Computed values

Crystal  Space group  System  experiment  Functional  Calculated band gap [eV]
CaZnAs(0 1 0)  C2/m  4.2 Å film  -  HSE12s  0.7
Pd₂Al(0 0 1)  Pnma  11.7 Å film  -  r²SCAN+rVV10  0.0
Ta₂NbRu₂Cu  -  slab cut parallel to the (110) plane, about 8 Å thick, with Co for the outermost Ru  -  HSE06  0.0
La₃Ti₂N₆(1 0 1)  I4/mmm  11.6 Å film  -  HSE06  0.0
SrCaCo₄GaB₃  C2  -  -  HSE06  0.0
ScZnSn(0 0 1)  Pnma  12.3 Å film  -  HSEsol  0.0
HgGa4As4S  R3m  (11-20) surface, 6.0 Å film  -  PBEsol  0.5
Ni₂Al₅  -  slab cut parallel to the (001) plane, about 10 Å thick, with Ti for the outermost Al  -  r2SCAN  0.0
Cs₂TiF₆(1 1 0)  Fm3̄m  12.7 Å film  -  PBEsol  4.9
Sb2Te3  P-3m1  sheet, 1 layer  bulk Sb2Te3 (rhombohedral, R-3m): band gap 0.3 eV  r²SCAN+D4  0.9
FeNi₅  P4/mmm  -  -  PBEsol  0.0
MgZrNi₂  -  slab cut parallel to the (110) plane, about 9 Å thick, with Al for the outermost Mg  -  PBEsol  0.0
PdTl₂Br₄Cl₂  I4/mmm  -  -  HSE06  1.5
PdSnSe₃  P2₁/m  2D form, 2 layers  -  HSE12s  0.0
ordered Ca₂Mg₀.₅Cd₀.₅PAs  Cm  -  -  DD-r²SCANH  2.2
GdFe₂B₂  I4/mmm  -  -  HISS  0.0
ordered FePd₂Se₁.₅S₀.₅  Cm  -  -  HSE06  0.0
SrMg₆La₅  -  slab cut parallel to the (001) plane, about 8 Å thick ({110} on the underlying cubic axes)  -  HSE06  0.0
CaZn  R3̄m  -  -  HSE06  0.0
Fe2Co3Ge  P-3m1  -  -  HISS  0.0
ordered InGa₀.₅Al₀.₅Se₃(0 0 1)  C2/c  10.5 Å film  -  HISS  2.7
InAl₂P₂As  -  slab cut parallel to the (100) plane, about 8 Å thick (on the ordered crystal's own axes)  -  sX-LDA  1.5
V₂WSi₃Ge₃  C2  -  -  LDA  0.0
La₂AlSi  P2₁/m  -  -  HISS  0.0